{"formula": "Sr2Al3Ge4", "sg": "Cmce, No. 64", "xc": "r2SCAN", "EFG V_zz (Sr) [×10²¹ V/m²]": -1.27, "asymmetry parameter of the electric field gradient at Sr": 0.55, "magnitude of the Sr quadrupole coupling constant [MHz]": 9.37, "highest pure quadrupole resonance frequency of strontium [MHz]": 1.52}
{"formula": "Cs2Cd2F7", "sg": "C2/m", "xc": "r2SCAN", "local magnetic moment on Cd [μ_B]": 0.11}
{"formula": "Sm3Co2Ge4", "sg": "C2/m, No. 12", "xc": "r2SCAN", "bulk modulus B [GPa]": 92}
{"formula": "AgBi2Cl8", "sg": "P-1, No. 2", "xc": "r2SCAN+rVV10", "C45 [GPa]": 2.0, "C46 [GPa]": -0.5, "C56 [GPa]": -0.5}
{"formula": "PbAuO2", "sg": "P-1", "xc": "r2SCAN", "ΔH_f [eV atom⁻¹]": -0.72}
{"formula": "Ag2CoI4", "sg": "I-42m, No. 121", "xc": "r2SCAN+U+rVV10", "electron effective mass for density of states calculations [m₀]": 13, "N_C (300 K) [per cm³]": 1.1e+21, "E(next same-spin CB) − E(lowest CB) [eV]": 0.00, "m_h* [m₀]": 1.8, "hole DOS effective mass [m₀]": 3.7, "N_V (300 K) [per cm³]": 1.8e+20}
{"formula": "Ti6CoIr5", "sg": "Cmmm, No. 65", "xc": "r2SCAN", "EFG V_zz (Co) [×10²¹ V/m²]": 4.62, "asymmetry parameter of the electric field gradient at Co": 0.04, "magnitude of the Co quadrupole coupling constant [MHz]": 46.9, "highest pure quadrupole resonance frequency of cobalt [MHz]": 10.0}
{"formula": "Sm2EuBeO5", "sg": "P2_1/c, No. 14", "xc": "r2SCAN", "average QTAIM atomic volume of Sm [Å3]": 14.4, "average QTAIM atomic volume of Eu [Å3]": 16.7, "average QTAIM atomic volume of Be [Å3]": 1.3, "average QTAIM atomic volume of O [Å3]": 12.7}
{"formula": "MgRu4Si3", "sg": "P4/mmm, No. 123", "xc": "r2SCAN", "reflectance dip wavelength [nm]": 710, "dip reflectivity R_dip [%]": 20}
{"formula": "Ba3AsP", "sg": "P21/c", "xc": "r2SCAN+rVV10 shifted to the HSE06 gap", "zero-frequency electronic refractive index": 2.91, "ion-clamped dielectric constant": 8.46, "refractive index n (λ = 589 nm)": 3.49, "double refraction at long wavelengths": 0.088, "Δn at 589 nm": 0.668, "E_onset (direct absorption, α = 1/μm) [eV]": 1.21}
{"formula": "Ca2N2Br", "sg": "C2/c, No. 15", "xc": "r2SCAN", "EFG V_zz (Ca) [×10²¹ V/m²]": 2.06, "asymmetry parameter of the electric field gradient at Ca": 0.72, "magnitude of the Ca quadrupole coupling constant [MHz]": 2.03, "highest pure quadrupole resonance frequency of calcium [MHz]": 0.411, "EFG V_zz (N) [×10²¹ V/m²]": -7.58, "asymmetry parameter of the electric field gradient at N": 0.20}
{"formula": "TbCoGa5", "sg": "P4/mmm, No. 123", "xc": "r2SCAN", "shortest Co–Ga distance [angstrom]": 2.45, "shortest Tb–Ga distance [angstrom]": 2.96}